DFT results

| formula | space group | system | functional | remark | density of states within about 0.2 eV of the Fermi level [states/eV per atom] |
|---|---|---|---|---|---|
| ordered NiGe0.5Si0.5 | P21 | (1 0 0)-oriented surface, film thickness 13.8 Å | DFT-PBEsol | - | 0.393 |
| ordered Hf0.5Ti0.5N | C2/m | (0 1 0)-oriented surface, film thickness 4.6 Å | DFT (LDA) | - | 0.621 |
| ordered HfSe1.5Te0.5 | Cm | - | optB88-vdW | doubtful | 0.104 |
| Zr2CO | P4/mmm | (1 1 0)-oriented surface, film thickness 4.6 Å | DFT-PBE | - | 0.486 |
| Si3C | Imm2 | (1 1 0)-oriented surface, film thickness 9.7 Å | DFT-PBEsol | - | 0.149 |
| rock-salt TiN | Fm-3m | (001) surface, 8.3 Å film | DFT (LDA) | - | 0.515 |
| 1T'-MoTe2 | - | 2D form, 2 ML | DFT (LDA) | - | 0.324 |
| Zr2NbN3 | P-3m1 | (10-10) surface, 11.1 Å film | DFT-PBEsol | - | 0.456 |